First-principles data

| crystal | system | functional | result |
|---|---|---|---|
| the first transition state in the aqueous cleavage of the W-O bond of WO2(OH)-OWO2OH (a cluster model of WO3) by F⁻ | 4 further explicit waters, etchant at 1 mol/L, a path on which the metal first binds the new group; at this point: W-F forms and H transfer | ωB97M-V/SMD//B3LYP-D4 | bond order (Wiberg) of the W–O linkage to the departing fragment 0.74; IAO-derived charge of the tungsten center 2.05 e; IAO charge on the leaving O -0.85 e; bond order (Wiberg) of the nascent W–F bond 0.13 |
| 2nd intermediate in W-O cleavage with H₂PO₄⁻(aq) as the etching species and the WO₂(OH)-OWO₂OH cluster standing in for WO₃ | 3 further explicit waters, etchant at 1 mol/L, a path on which the metal first binds the new group; at this point: with the bond whole and a new group other than water on the metal | ωB97M-V/SMD//B3LYP-D4 | bond order (Wiberg) of the W–O linkage to the departing fragment 0.86; IAO-derived charge of the tungsten center 2.05 e; IAO charge on the leaving O -0.81 e |